Calculations on BaMg4Ag2 in R-3m with DFT-r2SCAN yield a K0 of 36 GPa.

Calculations on RuPd2Pt8 in C2/m with DFT-r2SCAN yield a K0 of 237 GPa.